compound  symmetry  case  theory  remark  E_f [eV atom⁻¹]
ordered CsMgZn₃As₁.₅P₁.₅  C2, #5  C2 ordering, 73% unlike pairs  DFT (PBEsol)  -  -0.4
Ni₇Ag₂  P6̄2m, #189  -  DFT (PBEsol)  -  0.3
Na₂AgAuTe₂  P6̄m2, #187  -  hybrid DFT (HSE06)  -  -0.6
Ga2PSb  P3m1  P3m1 order with 12% unlike pairs  r2SCAN+D3(BJ)  doubtful: it includes the strain energy of another functional's geometry  -0.3
Mg₂PtO₄  Cmmm, #65  -  DFT (PBEsol)  -  -1.9
Sc4CSeS2  Cmme  -  DFT (r2SCAN)  -  -1.7
ordered AlP₀.₇₅As₀.₂₅  R3m, #160  -  DFT (PBEsol)  -  -0.5
TaTiP  Pnma, #62  -  LAK  doubtful: it includes the strain energy of another functional's geometry  -0.9
PbSn5Se6  C2/m  -  DFT (LDA)  doubtful: it includes the strain energy of another functional's geometry  -0.4
SrMgS2O8  R-3  -  SevenNet-l3i5 (machine-learned potential)  -  -2.1
Ti₄Ru₃Al  Pmmm, #47  -  DFT (r2SCAN)  -  -0.7
LuSc₃C₃  Cc, #9  -  DFT (r2SCAN)  -  -0.7